First-principles data

Compound & System & Method & Remark & Result \\
\hline
reaction Ru(EtCp)(dmpd)* + O* → Ru(dmpd)* + cyclo[C(CH2CH3)(O)CHCHCHCH]* on Ru(10-15) precovered with 5.9 O per nm² & 1.69 nm² cell, dmpd: 2,4-dimethylpentadienyl & harmonic transition-state theory on r2SCAN+rVV10//rev-vdW-DF2 & the same calculation in rev-vdW-DF2 missed its lab check on clean surfaces' barriers; the layer rearranges into a higher form than its reference, and a lower one may exist; the barrier may be far too high, as the path may not begin at the reactant's lowest pose; the search may have missed a lower arrangement of the layer; the barrier may be too low, as DFT didn't follow the whole path; DFT didn't follow the whole path; the saddle is mainly another motion than the bond's breaking; may be too fast, as any rise to the separated fragments isn't counted & log10 of the forward rate constant in site⁻¹ s⁻¹ at 200 °C and unit coverages -25.6; log10 of the forward rate constant in site⁻¹ s⁻¹ at 300 °C and unit coverages -18.9; log10 of the forward rate constant in site⁻¹ s⁻¹ at 400 °C and unit coverages -14.3 \\
the reaction Co(Me-amd)2(g) + 2/3 Si3H8(g) → CoSi2(s) + 2 CH3CHNCH3(g) + 2 HCN(g) + 11/3 H2(g) & Me-amd: N,N'-dimethylacetamidinate & rev-vdW-DF2 & this method missed its lab check, putting depositions too far uphill & electronic energy of reaction 0.79 eV; ΔG_rxn (200 °C, each gas at 1 bar) -3.35 eV; ΔG_rxn (300 °C, each gas at 1 bar) -4.09 eV; ΔG_rxn (400 °C, each gas at 1 bar) -4.83 eV \\
a Ga vacancy near the interface of HfO2 on GaN(0001) & 0.9 Å into the GaN from interface 1, the Ga face, (0001), of GaN against HfO2, at a site bonded to 3 N + 1 O & HSE06 & one site in one model; this method missed its lab check & Fermi-contact term A_iso for N-14, atom of highest spin density, q = -2 38.6 MHz \\
V_O with added N near the a-ZrO2/a-Al2O3 interface & 0.1 Å into the amorphous Al2O3 from interface 1 & HSE06 & one site in one model; a metastable level; the defect moves or rebonds away from this site; includes a wider rearrangement of the stack; its depth differs with its charge; this method missed its lab check & (+3/+2) charge transition level above the a-ZrO2 VBM 1.84 eV; (+2/+1) charge transition level above the a-ZrO2 VBM 1.56 eV \\